First-principles data

Compound  Space group  System  Functional  Remark  Result  experimental value
GaAlO3  Cm, no. 8  neutral V_Ga (6-fold site), 30-atom cell, μi = μi(pure element)  PBEsol  -  energy of formation 9.61 eV  -
Na3P2NO6  Imm2  -  PBEsol  -  S-wave velocity of the polycrystalline material 2.090 km s⁻¹; θD from elastic constants 284.0 K  -
HfTi3O8  P2/m  Nb substituting for Ti (site 1 of 2), 1 in 6  PBEsol  doubtful: the moment doesn't fit the electron count, so bands are partly filled on this k-mesh  total spin magnetic moment of the cell 0.527 Bohr magnetons; highest spin magnetic moment among all atomic sites 0.123 Bohr magnetons  -
ordered In0.25Ga0.25Al0.5N  Cm, no. 8  -  PBEsol  -  computed Eg (direct) 1.678 eV  -
Hf2TiCN2  I4/mmm, no. 139  (001) surface plane, slab thickness = 20.6 Å  LDA  -  N(E) within ~0.2 eV of EF 0.282 states/eV per atom  -
antifluorite Mg2Ge  -  (111) surface plane, slab thickness = 18.4 Å  SCAN  -  computed Eg (direct) 1.182 eV  bulk Mg2Ge (antifluorite, Fm-3m): smallest direct gap 1.64 eV (E0 transition at k = 0, tentative assignment, electroreflectance)
SnGe2SiO8  Cmm2  Bi substituting for Ge (site 1 of 2), 1 in 4  PBE  -  substitution energy 3.54 eV  -
Mg4SiGe  P4/mmm  -  PBEsol  -  computed energy band gap 0.00 eV  -
CSi3  R3m, no. 160  (11-20) surface plane, slab thickness = 5.1 Å  PBEsol  -  N(E) within ~0.2 eV of EF 0.356 states/eV per atom  -
NaAgClBr  R3m, no. 160  (11-20) surface plane, slab thickness = 6.2 Å  PBE  -  surface energy 0.20 J/m²  -
Ta2MoReS4Te4  Pm  -  PBE+D3(BJ)  -  mass per unit volume 8.427 g/cc; average distance from each atom to its closest neighbor 2.515 Å; lattice parameter a 5.823 Å; length of lattice vector b 3.375 Å; c-axis lattice parameter 12.87 Å; lattice angle β of the conventional cell 92.58 degrees  -
epsilon-Ag3Sn  -  (100) surface plane, slab thickness = 9.8 Å  RPBE  -  WF 4.26 eV  -